Calculated properties

[r2SCAN] Ni3Pb3O11(111) (space group #201), spin-paired calculation: surface energy = 1.26 J/m2
[r2SCAN] PdMn6Ta(122) (space group #38): surface energy = 1.67 J/m2